crystal & space group & case & functional & remark & γ_surf [J/m^2] & lab value \\
\hline
(100)-oriented tetragonal Al2Sc2La surface & P4/mbm & film thickness 8.5 Å & r2SCAN+D3(BJ)-ATM+SOC & doubtful: it includes the strain energy of another functional's geometry & 1.56 & - \\
(11-20)-oriented rhombohedral NbZr2HfN4 surface & R-3m & film thickness 4.8 Å & optB88-vdW & doubtful: it includes the strain energy of another functional's geometry & 2.88 & - \\
(100)-oriented tetragonal VNbO5 surface & P4/nmm & film thickness 6.8 Å & optPBE-vdW & doubtful: it includes the strain energy of another functional's geometry & 0.64 & - \\
(0001)-oriented hexagonal Ta3Te4 surface & P63/m & film thickness 3.6 Å & r2SCAN meta-GGA & - & 0.41 & - \\
Au3AgSn2 & Cmcm & (100) surface, 12.0 Å film & HSE12s & doubtful: it includes the strain energy of another functional's geometry & 0.48 & - \\
(100)-oriented monoclinic Bi3Sb2Te2 surface & C2/m & film thickness 21.6 Å & r2SCAN meta-GGA & - & 0.17 & - \\
(100)-oriented monoclinic Cu2Ge3O8 surface & C2/m & film thickness 14.4 Å & r2SCAN+D3(BJ) & not the ground state; doubtful: it includes the strain energy of another functional's geometry & 0.85 & - \\
(001)-oriented cubic vanadium metal surface & Im-3m & film thickness 5.9 Å & PET-OMat-S (machine-learned potential) & - & 2.46 & V (bcc, Im-3m): mean surface energy 2.5 J/m² \\
(100)-oriented tetragonal CrNa3O4 surface & I-42m & film thickness 5.0 Å & DFT (PBEsol) & - & 0.64 & - \\
CoPd3 & P4/mmm & (110) surface, 3.8 Å film & SevenNet-l3i5 (machine-learned potential) & - & 1.40 & - \\
(010)-oriented orthorhombic AuPtCa2 surface & Amm2 & film thickness 3.9 Å & PET-OMat-S (machine-learned potential) & - & 0.70 & - \\
LiO2 & Pbca & (001) surface, 11.0 Å film & HSE06 hybrid DFT & - & 0.30 & - \\
(001)-oriented triclinic zinc metatitanate surface & P-1 & film thickness 10.0 Å & TM & doubtful: it includes the strain energy of another functional's geometry & 0.64 & - \\
(001)-oriented orthorhombic manganese monoboride surface & Cmcm & film thickness 17.6 Å & HSE06 hybrid DFT & doubtful: it includes the strain energy of another functional's geometry & 2.50 & - \\
(010)-oriented monoclinic InZnBa surface & C2/m & film thickness 10.0 Å & r2SCAN meta-GGA & doubtful: it includes the strain energy of another functional's geometry & 0.58 & - \\
(100)-oriented tetragonal NiRhFeMo surface & I-4m2 & film thickness 3.6 Å & PET-OMat-S (machine-learned potential) & - & 2.52 & - \\
(11-20)-oriented trigonal Cd3MgS3Se surface & P3m1 & film thickness 10.4 Å & r2SCAN meta-GGA & - & 0.43 & - \\
WCoPt2 & I4/mmm & (100) surface, 5.7 Å film & BEEF-vdW & doubtful: it includes the strain energy of another functional's geometry & 2.52 & - \\
LiC2HO2 & P-1 & (010) surface, 9.4 Å film & vdW-DF-C09 & doubtful: it includes the strain energy of another functional's geometry & 0.47 & - \\
Cd2In2O5 & R3m & (11-20) surface, 3.5 Å film & DFT (PBEsol) & - & 0.73 & - \\
(001)-oriented cubic neptunium monoarsenide surface & Fm-3m & film thickness 8.6 Å & DFT-LDA & doubtful: it includes the strain energy of another functional's geometry & 1.22 & - \\
Au5AgZn4 & P4/mmm & (110) surface, 8.6 Å film & DFT-LDA & doubtful: it includes the strain energy of another functional's geometry & 1.61 & - \\
La2RhPtP2 & P-6m2 & (11-20) surface, 4.1 Å film & SevenNet-l3i5 (machine-learned potential) & - & 1.13 & - \\
(010)-oriented orthorhombic AlLa2Si surface & Amm2 & film thickness 4.5 Å & HSE06 hybrid DFT & doubtful: it includes the strain energy of another functional's geometry & 1.11 & - \\